First-principles data

Calculations on a pair made of an O vacancy and O-site Cl (V(O)–Cl(O)) in sapphire (Al₂O₃) (charge 0, spin 1/2, about C1 symmetry) with r2SCAN on HSE06 geometries yield a total aluminum spin population of 0.71 electrons, a total chlorine spin population of 0.02 electrons and a total oxygen spin population of 0.27 electrons.
Calculations on the gas-phase proton-transfer reaction Zn(CH₃)₂ + CH₃OH → Zn(CH₃O)(CH₃) + CH₄ with ωB97M-V//ωB97X-D3(BJ) yield an Eckart tunnelling factor κ at 100 °C for the highest TS of 4.1, an Eckart tunnelling factor κ at 200 °C for the highest TS of 2.3, an Eckart tunnelling factor κ at 300 °C for the highest TS of 1.7 and an Eckart tunnelling factor κ at 400 °C for the highest TS of 1.5.
With RPBE//rev-vdW-DF2, we obtain for the reaction WOCl4(g) + 7 SiHCl3(g) → WSi2(s) + 4 SiCl4(g) + SiCl3OH(g) + 6 HCl(g) (remark: this method missed its lab check, putting depositions too far uphill) an electronic energy change of the reaction, ΔE of 1.45 eV, a free energy change of the reaction at 200 °C, 1 bar of each gas of 0.00 eV, a free energy change of the reaction at 300 °C, 1 bar of each gas of -0.30 eV and a free energy change of the reaction at 400 °C, 1 bar of each gas of -0.60 eV.
Calculations on Si-site Cr (Cr(Si)) in beta-Si₃N₄ (net spin 1 μB at charge +1 and 2 μB at charge 0) with HISS (remark: such values missed their lab check) yield a spectral width of the emission at T = 0 K (e⁻ capture, initial q = +1) of 0.65 eV.
With rev-vdW-DF2, we obtain for As in place of one Cu atom 3.6 Å below the Cu(100) surface a perpendicular height of arsenic measured from the outermost atoms of the clean surface of -3.53 Å, a Δr(As) relative to the lattice site of 0.03 Å, a shortest d(As–Cu) of 2.58 Å, an atoms-in-molecules (AIM) charge of arsenic of -0.24 e and a Δr_max (host atoms) of 0.10 Å.
Calculations on an O atom (bonded to 3 In; 3.29 Å from the defect) at interstitial H (charge -1; as H on metal; nearest metals Ga at 1.5 Å, Ga at 2.6 Å, Ga at 2.9 Å, In at 2.9 Å and In at 3.3 Å) in amorphous In-Ga oxide (In:Ga = 2:1) with r²SCAN (remark: not checked against measurements; a learned potential made the glass; usually not the lowest form at this charge; includes a lasting rearrangement of the glass; without the cell's charged background, about 0.2 eV higher per unit of positive charge; with the core hole its sign may differ) yield an initial-state O 1s binding energy relative to the average for oxygen in the defect-free film of -0.76 eV and a change in the atom's initial-state O 1s binding energy on introducing the defect of -0.17 eV.
With r2SCAN with HSE06 band edges, we obtain for substitutional Cu (Cu(Si)) in diamond cubic Si (Fd-3m) (in the growth that favours it most, with chemical potentials relative to the elements of -0.1 eV for Cu and 0 eV for Si) (remark: not checked against measurements) a defect formation energy at the valence band maximum (q = 0) of 2.75 eV, a defect formation energy at the valence band maximum (q = -1) of 3.10 eV, a defect formation energy at the valence band maximum (q = -2) of 4.17 eV and a midgap formation energy of 2.53 eV.
With DFT-LDA, we obtain for polar orthorhombic (Pca21) Hf₀.₅Zr₀.₅O₂ with Sc on 12.5% of the cation sites and Nb on 12.5% of the cation sites (stress-free, one quasi-random Hf12Zr12Sc4Nb4O64 cell) (remark: not checked against measurements) an arithmetic mean of the Voigt and Reuss bulk moduli of 220 GPa and a shear modulus (Voigt–Reuss–Hill average) of 111 GPa.
Calculations on ZnO:Mg (P63mc, [Mg] = 2.6×10²¹ cm⁻³, 6.25% of Zn sites) (periodic array of neutral dopants, at the undoped r2SCAN lattice, no spin-orbit coupling) with LAK on r2SCAN geometries (remark: not checked against measurements) yield a doped-to-undoped conduction band velocity ratio at the filling level for one electron per dopant, corrected for supercell band folding of 1, a spectral weight retained by the unfolded CB at the energy that one electron per dopant would fill it to of 99 %, a relative Mg weight in conduction-band states at the one-electron-per-dopant filling level of 0.7 % and a replaced-atom character of the undoped conduction band at the energy corresponding to a filling of one electron per dopant of 2.7 %.
Calculations on a C atom (bonded to H, 2 C and Pt, and to Zn of the surface) of intact adsorbed Pt(MeCp)Me3 on bare amorphous InGaZnO4 (coverage 0.86 per nm²) with PBEsol ΔSCF on r2SCAN+rVV10 geometries (remark: not checked against measurements; one small patch, and a learned potential made the glass) yield a core-level C 1s binding-energy shift (relative to C bonded to H, 2 C and Pt in gaseous Pt(MeCp)Me3, 1.41, 1.43 and 2.33 Å from its heavy neighbours) of 0.44 eV.
Calculations on a parallel WSe₂ bilayer at 50% of the in-plane displacement from AbA BcB to AbA CaC (at -1% biaxial strain, sites lettered from the bottom, anions in capitals) with optB86b-vdW (remark: not checked against measurements; sensitive to the choice of valence shells) yield an energy relative to AbA BcB stacking of 15.10 meV per unit cell and a vertical separation between the closest atomic planes of neighboring layers of 3.327 Å.
Calculations on randomly located aluminum vacancy defects (V_Al) in orthorhombic Cu-Al compound Cu₃Al (Pmmn) (6.2 per 100 lattice sites, or 25% of the Al sites) with GGA-PBEsol yield a minimum interatomic distance r_min for Al-Al pairs of 3.50 Å, a minimum interatomic distance r_min for Al-Cu pairs of 2.50 Å and a minimum interatomic distance r_min for Cu-Cu pairs of 2.43 Å.
Calculations on an antiparallel bilayer of HfS2 in AbC AcB stacking (sites lettered from the bottom, anions in capitals, doped by two symmetric gates, carriers at 300 K, atoms held fixed) with rev-vdW-DF2 with spin-orbit coupling (remark: not checked against measurements) yield a layer-resolved carrier fraction (layer 1 from the bottom, n_e = 0.3×10¹³ cm⁻²) of 0.29, a layer-resolved carrier fraction (layer 2 from the bottom, n_e = 0.3×10¹³ cm⁻²) of 0.71, a layer-resolved carrier fraction (layer 1 from the bottom, n_e = 1×10¹³ cm⁻²) of 0.38, a layer-resolved carrier fraction (layer 2 from the bottom, n_e = 1×10¹³ cm⁻²) of 0.62, a layer-resolved carrier fraction (layer 1 from the bottom, n_e = 3×10¹³ cm⁻²) of 0.45 and a layer-resolved carrier fraction (layer 2 from the bottom, n_e = 3×10¹³ cm⁻²) of 0.55.
With ωB97M-V//ωB97X-D3(BJ), we obtain for the gas-phase dissociation WF3 → WF2 + F (remark: not checked against measurements; a ground state's spin is unsure) a BDE at 0 K of 5.11 eV.
With transition-state theory on HSE06-D3(BJ)//r2SCAN+rVV10, we obtain for the reaction [C4H9O3P]H* + MoO2Cl2 → [C4H9O3P]MoO2Cl* + HCl at a full inhibitor layer of butylphosphonic acid (bound by BuPO3H2 + OH* → PC4H10O3* + H2O; 3.4 per nm²), less one molecule per cell, on amorphous SiO2 with 4.1 OH per nm² (1.45 nm² cell, gas at 10 Pa) (remark: not checked against measurements; a chelated product may be lower; one patch of a glass that a learned potential made; the slab has a lower form; with estimated vibrations) an Arrhenius-form activation energy for release of the gaseous product from the surface at 400 °C of 0.33 eV and a decadic logarithm of the rate constant for release of the gaseous product from the surface in s⁻¹ at 400 °C of 12.6.
With scalar-relativistic r2SCAN, we obtain for an isolated As⁰–Sb⁰ atom pair (lowest electronic state found, the interaction energy over the bare nuclei's repulsion) (remark: not checked against measurements) a V(r)/[Z₁Z₂e²/(4πε₀r)] at a separation of 0.7 Å of 0.0237, a V(r)/[Z₁Z₂e²/(4πε₀r)] at a separation of 0.8 Å of 0.0165, a V(r)/[Z₁Z₂e²/(4πε₀r)] at a separation of 0.9 Å of 0.0114, a V(r)/[Z₁Z₂e²/(4πε₀r)] at a separation of 1 Å of 0.00782, a V(r)/[Z₁Z₂e²/(4πε₀r)] at a separation of 1.1 Å of 0.00545 and a V(r)/[Z₁Z₂e²/(4πε₀r)] at a separation of 1.2 Å of 0.00384.
Calculations on polar orthorhombic (Pca21) HfO2 with Gd on 12.5% of the cation sites and Ta on 12.5% of the cation sites (stress-free, one quasi-random Hf24Gd4Ta4O64 cell, uniform polarization reversal with the polar and spacer layers swapping roles) with HSE06 on r2SCAN+rVV10 geometries (remark: not checked against measurements; may be too low, as this method's own top may lie elsewhere; another path to the same state is lower) yield a polarisation switching barrier of 24.7 meV per formula unit.
Calculations on the removal of one surface atom as AlF3(g) on AlN(10-10), with one F on each top Al and one H on each top N, after replacing 2.2 N per nm² by 3 F each (0.93 nm² cell) with HSE06//r2SCAN+rVV10 (remark: not checked against measurements; a rebuilt layer, which a real surface needn't reach; an upper bound) yield a ΔE_removal at the most favorable site found, with any ligands drawn from the surface of 1.81 eV.
Calculations on isolated Ti atom on substrate-free 1T-HfS₂ single layer with a cross-layer S vacancy pair on nearest-neighbour top and bottom sites (where it lands, in a periodic sheet of 46 atoms) with HSE06+rVV10 on r2SCAN+rVV10 geometries yield an energy of the highest occupied state referenced to the atom-side vacuum level of -4.81 eV and a lowest unoccupied level relative to vacuum on the atom side of -4.03 eV.
With PBE0-D3(BJ), we obtain for the gas-phase reaction CoCp(chd) + NH3 → Co(NH2)(chd) + CpH (chd: 1,3-cyclohexadiene) (remark: not checked against measurements; the products need a change of spin; the barrier from the reactants' complex may be much higher) an enthalpy of activation at 298 K (one step, relative to separated reactants) of 178.6 kJ mol⁻¹ and a ΔS^‡ of the elementary step at 298 K and 1 bar, vs. separated reactants of -143 J/(mol K).
With r²SCAN, we obtain for interstitial Zn in cubic Y2O3 (Ia-3) (remark: the guest may have taken a host atom's site) a shortest Zn–O separation, defect charge -2 of 2.35 Å.
Calculations on the gas-phase ion-pair formation e⁻ + InMeF(dmp) → InMe(dmp)⁺ + F⁻ + e⁻ (dmp: 3-dimethylaminopropyl) with PBE0-D3(BJ)//ωB97X-D3(BJ) (remark: not checked against measurements) yield a reaction threshold energy from thermochemistry at 0 K of 6.95 eV.
With r2SCAN+rVV10//rev-vdW-DF2, we obtain for the reaction CH3OH* + F* → CH3O* + HF* on Mo(110) (remark: the same calculation in rev-vdW-DF2 missed its lab check; a lower minimum lies just before the saddle) an activation barrier with respect to the separately adsorbed reactants of 0.49 eV.
With rev-vdW-DF2, we obtain for the reaction Ru(CH3NC(CH3)NCH2)* → Ru* + CH3NC(CH3)NCH2* on Ru/Si-terminated CsCl-type RuSi(110) (remark: this method puts whole depositions too far uphill) a ΔE of reaction with adsorbates at infinite separation of 0.64 eV.